crystal	symmetry	functional	cohesive energy (E_coh) [eV per atom]
CsRbSiH6	F-43m, no. 216	AFQMC	2.531